Calculated properties

Compound, Symmetry, System, Theory, Remark, Result
rhombohedral Hg5 Se2 Te3, R3m, -, PET-OMAD-S+D3(BJ) (machine-learned potential), -, formation enthalpy -0.07 eV/atom
tetragonal C1 N1 Ti2 W2, I-4m2, -, DFT-HSE06, doubtful: it includes the strain energy of another functional's geometry, formation enthalpy -0.58 eV/atom
rhombohedral Ge2 Ni1 Y1, R-3m, -, PET-OMat-S (machine-learned potential), -, elastic stiffness constant C44 62.33 GPa; VRH Poisson's ratio 0.293; polycrystalline longitudinal sound velocity 4.861 km s⁻¹; transverse sound velocity vt of the polycrystalline aggregate 2.631 km s⁻¹; θD from elastic constants 334.6 K
AuPdSn, F-43m, on the lattice of AuInSn, PBEsol+DMFT, -, maximum dynamically screened moment of a d shell in the paramagnetic state 0.020 μB; maximum equal-time d-shell moment 0.657 μB; mass enhancement m*/m 1.021
trigonal La4 S3 Sb2, P-3m1, -, r2SCAN+rVV10, -, average electron effective mass 0.64 m₀
antiperovskite La3InO, Pm-3m, -, DFT-r2SCAN, -, electron-phonon coupling constant λ 0.317; conduction-electron mean free path at room temperature 7.939 nm
rhombohedral Mg2 O8 Sb2 Sr1, R-3, -, DFT-r2SCAN, -, D_calc 4.868 g/cm³; mean distance to the closest neighbouring atom 1.990 Å; length of lattice vector a 5.182 Å; lattice constant c 22.34 Å; mean Sb-site bond distance (CN = 4) 1.881 Å
monoclinic Ca2 Nb1 O3, C2/m, -, HSEsol, -, volume 11.9 Å³/atom
orthorhombic Ag1 Sn2 Te3, Immm, +1% uniaxial strain parallel to [010], DFT-r2SCAN, -, length of lattice vector a 4.356 Å; lattice parameter b 6.218 Å; lattice constant c 13.01 Å; D_calc 6.863 g/cm³; mean distance to the closest neighbouring atom 3.059 Å; shortest center-to-vertex distance in the Ag coordination polyhedron 3.017 Å
tetragonal Mn4 Ni1 Pd3, P4/mmm, -, DFT-PBEsol, -, volume 13.8 Å³/atom
tetragonal Mo2 Nb1 Ta3, P4/mmm, -, DFT-HSE06, -, calculated energy gap 0.00 eV
rhombohedral Au1 N1 O3, R-3c, -, optB88-vdW, -, average electron effective mass 0.80 m₀
trigonal K3 Mo1 Na1 O8 W1, P3m1, -0.5% uniaxial strain parallel to [11-20], MACE-MPA-0 (machine-learned potential), "doubtful: the cells may differ in a second way, such as a distortion that only some of them made, so their differences needn't come from the stated change", volume 18.6 Å³/atom
monoclinic Ag2 Ga2 S1 Se3, C2, -, DFT-r2SCAN, -, calculated energy gap 1.07 eV
rhombohedral As1 Sc2 Sn1, R-3m, -, mBEEF, -, volume 22.6 Å³/atom
trigonal Cd3 Mg3 Se5 Te1, P3m1, -, MACE-MPA-0 (machine-learned potential), without LO-TO splitting, maximum zone-center phonon frequency (no LO-TO splitting) 286 cm⁻¹
cubic Ru4 V1 Zr3, Im-3m, -, LDA (VWN), doubtful: it includes the strain energy of another functional's geometry, formation energy referenced to the Pm-3m phases of VRu and ZrRu 92.68 meV per atom
rhombohedral Ge3 Sn11, R3m, -, DFT-r2SCAN, -, volume 32.6 Å³/atom
orthorhombic Mg1 Ru1 Sn1, Pmmm, keeping the MgRuGa lattice, DFT (LDA), -, DOS near EF (about ±0.2 eV) 0.380 states/eV per atom; average vF 7.681 10⁵ m/s
tetragonal Ge1 Pd5 Sn1, P4/mmm, -, optB88-vdW, -, calculated energy gap 0.00 eV
tetragonal Cd1 Mg1 S4 Zn2, P-42m, "biaxial ε∥ = +1%, (001) plane", DFT-HSE06, -, volume 22.1 Å³/atom
rhombohedral Cu3 Pt1 Ta2, R-3m, -, DFT-PBEsol, without LO-TO splitting, maximum zone-center phonon frequency (no LO-TO splitting) 354 cm⁻¹
alpha-CdSO4, -, -, DFT-PBEsol, -, isotropic shear modulus μ (Hill approximation) 26.73 GPa; E_VRH 70.14 GPa; VRH Poisson's ratio 0.312; polycrystalline longitudinal sound velocity 4.561 km s⁻¹; transverse sound velocity vt of the polycrystalline aggregate 2.383 km s⁻¹
trigonal Ge1 Pb4 Sn1, P3m1, -, PET-OMAD-S (machine-learned potential), -, B0 34 GPa
monoclinic Ga1 In1 N4 Zn1 Zr1, Pm, -, PET-OMAD-S (machine-learned potential), without LO-TO splitting, maximum zone-center phonon frequency (no LO-TO splitting) 696 cm⁻¹
Sr3SSe2, P-3m1, -, PET-MAD-S 1.6 (machine-learned potential), without LO-TO splitting, maximum zone-center phonon frequency (no LO-TO splitting) 244 cm⁻¹
tetragonal Hf3 Pd2 Ti1, P4mm, "biaxial ε∥ = -2.4%, (001) plane", DFT (LDA), doubtful, energy difference ΔE with respect to the unstrained lattice 7.396 meV per atom
2H-WSe2, -, [11-20]–[1-100] shear strain: +2.4%, PET-OMAD-S+D3(BJ) (machine-learned potential), -, lowest zone-center optical phonon frequency (negative if imaginary) 28.29 cm⁻¹
Ga3AlN2Sb2, R3m, -, DFT (LDA), -, DOS near EF (about ±0.2 eV) 0.309 states/eV per atom
cubic Cr1 Cu3 Se4, P-43m, -, MS-B86bl, -, volume 22.1 Å³/atom
Ba2MgO3, P-3m1, -, DFT-HSE06, -, formation enthalpy -2.38 eV/atom
cubic Pd3 V1, Pm-3m, "biaxial ε∥ = +1.6%, (111) plane", DFT-r2SCAN, not the ground state, DOS near EF (about ±0.2 eV) 0.883 states/eV per atom; average vF 2.957 10⁵ m/s; spin polarization ratio near the Fermi energy 55.14 %; largest single-site spin moment (m_max) 1.810 μB; half-trace of the in-plane stress tensor (compression negative) 5.176 GPa